Simulation summary

formula & case & theory & remark & result \\
\hline
OSG (SiCOH) with two methyl groups per three Si atoms (modeled as Si₂₇C₁₈O₄₅H₅₄) & reaction Si-CH3 + NH3 → Si-NH2 + CH4 of one molecule with one Si-CH3 bond, at the bond with the lowest transition state found & PBE0-D3(BJ) on r2SCAN+rVV10 geometries & barely checked against measurements; the glass is a bond-switching model; probably about 0.2 eV too low, to judge by coupled cluster on molecules & activation barrier (from the molecule's lowest state beside the bond) 1.54 eV \\
amorphous SiO2 with 4.1 Si-CH3 per nm² & reaction MoOCl4 → MoOCl4* (with its Mo=O added across a bond of the surface's Si, which opens), 1.45 nm² cell & ωB97M-V//r2SCAN+rVV10 & r2SCAN+rVV10 missed its lab check on barriers; an unconfirmed saddle; may include the release of crowding strain; one patch of a glass that a learned potential made; the slab may have a lower form & activation barrier (from the adsorbed state) 1.54 eV; transition-state energy (relative to the separated reactants) 0.87 eV \\
β-Si3N4(0001) with 6.0 NH2 and 6.0 NH per nm² & reaction N-SiH3* + N → N-SiH2* + NH (hydrogen abstraction by a radical; following N-H* + SiH3(NiPr2) → N-SiH3* + HNiPr2; the grafted Si is bonded to one NH of the surface), 1.50 nm² cell & r2SCAN+rVV10 & not checked against measurements & activation barrier (from the adsorbed state) 0.37 eV; transition-state energy (relative to the separated reactants) 0.25 eV; reverse barrier (from the adsorbed products) 0.23 eV; overall barrier (largest rise from any state to a later one, desorption included) 0.39 eV \\
bare silicon (001) wafer surface, 2×1 reconstructed & reaction GeH2(g) → GeH2* (addition to dangling bonds; the Ge atom bridges the two sites) at the two atoms of one dimer (bare Ge and bare Ge), 2.36 nm² cell & r2SCAN+rVV10 & this method missed its lab check on barriers; no saddle was found & activation barrier (from the start of the path) 0.00 eV \\
hydrogenated amorphous SiCN with 39 atomic percent hydrogen (simulated as Si₃₆N₂₂C₂₈H₅₄) & reaction Si-N + NH3 → Si-NH2 + H-N of one molecule with one Si-N bond, at the bond with the lowest transition state found & r2SCAN on r2SCAN+rVV10 geometries & barely checked against measurements; the glass is a bond-switching model; probably about 0.2 eV too low, to judge by coupled cluster on molecules & activation barrier (from the molecule's lowest state beside the bond) 1.20 eV \\
Si(111):H with one H per top Si & etch step F2(g) → F (on its neighbour Si and a further Si) + F (on the site's own Si), with the surface's Si-Si parted (the first reaction of F2 near the Si-Si back bond of (*Si)3SiH), 1.15 nm² cell & r2SCAN+rVV10 & this method missed its lab check on barriers; another bond may react more easily; no saddle was found & activation barrier (from the start of the path) 0.00 eV \\
fluorinated β-Ga2O3(010), with 11.6 F per nm² & ligand transfer F* + AlCl2(CH3) → Cl* + AlFCl(CH3), which hands Cl to a top Ga atom (originally bonded to 3 F and 2 O), 1.37 nm² cell & HSE06-D3(BJ)//r2SCAN+rVV10 & r2SCAN+rVV10 missed its lab check on barriers; a higher saddle may lie on the way; a lower path may exist; the surface is metastable, as it has a lower form & activation barrier (from the adsorbed state) 0.72 eV; transition-state energy (relative to the separated reactants) -1.82 eV; reverse barrier (from the adsorbed products) 0.72 eV; overall barrier (largest rise from any state to a later one, desorption included) 1.85 eV \\
bare W(110) surface & reaction Mo(PhEt)2 → C16H19Mo* + H* (by C-H scission; Mo(PhEt)2 = bis(ethylbenzene)molybdenum) at a full inhibitor layer of bis(dimethylamino)dimethylsilane (bound by SiMe2(NMe2)2 → SiC4H12N* + C2H6N*; 1.3 per nm²), less one molecule per cell,, 1.48 nm² cell & r2SCAN+rVV10 & not checked against measurements; crowded by its periodic images & activation barrier (from the adsorbed state) 0.53 eV \\
bare TiN(100) & reaction Mo(NtBu)2(NMe2)2 → Mo(NtBu)2(NMe2)* + NMe2* (Mo(NtBu)2(NMe2)2 = bis(tert-butylimido)bis(dimethylamido)molybdenum), 1.78 nm² cell & RPBE//r2SCAN+rVV10 & r2SCAN+rVV10 missed its lab check on barriers & activation barrier (from the adsorbed state) 1.13 eV; transition-state energy (relative to the separated reactants) 1.62 eV \\
otherwise clean (2×1)-Si(001) with a lone Sb atom right below the active site & reaction H* + H* → H2(g) (recombinative desorption) at the two atoms of one dimer (Si-H and Si-H), 2.36 nm² cell & rev-vdW-DF2//r2SCAN+rVV10 & r2SCAN+rVV10 missed its lab check on barriers; a lower path may exist & activation barrier 2.44 eV; reverse barrier (from the adsorbed products) 0.66 eV \\
amorphous Al₂O₃ film surface with an areal OH density of 7.2/nm² & reaction OH* + ethanedithiol → C2H5S2* + H2O (ethanedithiol = 1,2-ethanedithiol), 1.11 nm² cell & HSE06-D3(BJ)//r2SCAN+rVV10 & r2SCAN+rVV10 missed its lab check on barriers; one patch of a glass that a learned potential made; the slab has a lower form & activation barrier (from the adsorbed state) 0.51 eV; transition-state energy (relative to the separated reactants) -0.60 eV \\
bare Ru(0001) surface & reaction C2H5S* → C2H4 + SH* at a full inhibitor layer of ethanethiol (bound by EtSH → C2H5S* + ½ H2; 6.3 per nm²), 1.57 nm² cell & r2SCAN+rVV10 & this method missed its lab check on layers' densities and losses; a higher saddle may lie on the way; the path was followed in a higher electronic state; the saddle covers only part of the step & activation barrier 1.66 eV \\
amorphous WO₃ with 4.1 OH/nm² (model of the native oxide on W) & reaction SiMe3(NMe2) → SiMe3* + NMe2* (SiMe3(NMe2) = (dimethylamino)trimethylsilane), 1.46 nm² cell & rev-vdW-DF2//r2SCAN+rVV10 & r2SCAN+rVV10 missed its lab check on barriers; one patch of a glass that a learned potential made & activation barrier (from the adsorbed state) 0.85 eV; transition-state energy (relative to the separated reactants) 0.13 eV \\
clean Si(001)-2×1 at an in-plane strain of −3.0% & reaction Bi (second layer) + Si (top layer) → Bi (top layer) + Si (second layer) (direct exchange between the top two layers; the two bonded atoms swap places directly, with no adatom or vacancy to help), 2.22 nm² cell & r2SCAN+rVV10 & not checked against measurements & activation barrier (from an intermediate) 0.52 eV; reverse barrier 1.99 eV \\
amorphous HfO₂ surface with an F coverage of 6.7 nm⁻² & ligand transfer F* + Ga(NMe2)3 → NMe2* + GaF(NMe2)2, which hands NMe2 to a top Hf atom (originally bonded to 5 F and 1 O), 1.19 nm² cell & HSE06-D3(BJ)//r2SCAN+rVV10 & r2SCAN+rVV10 missed its lab check on barriers; a higher saddle may lie on the way; a lower path may exist; one patch of a glass that a learned potential made; the surface is metastable, as it has a lower form & activation barrier (from the adsorbed state) 1.93 eV; transition-state energy (relative to the separated reactants) -0.51 eV; reverse barrier (from the adsorbed products) 0.58 eV \\
Ge(001)-(2×1):H & reaction H* + H* → H2(g) (recombinative desorption) with one atom from each of two neighbouring top atoms that aren't dimerised (GeH-H and GeH-H), 2.56 nm² cell & r2SCAN+rVV10 & this method missed its lab check on barriers; a lower path may exist & activation barrier 2.08 eV; reverse barrier (from the adsorbed products) 2.11 eV \\
H-precovered AlN(0001), reaction site excepted & reaction H2(g) + C2H5* → H* + C2H6(g) (exchange with a surface group; the molecule's H atom bonds to the surface group's C atom, and the rest of the molecule stays on the surface) at a surface Al atom, H on three top atoms in four, a neighbouring Al bears H, 1.00 nm² cell & rev-vdW-DF2//r2SCAN+rVV10 & not checked against measurements; the saddle covers only part of the step & activation barrier (from the adsorbed state) 1.01 eV; transition-state energy (relative to the separated reactants) 0.70 eV; reverse barrier (from an intermediate) 1.15 eV \\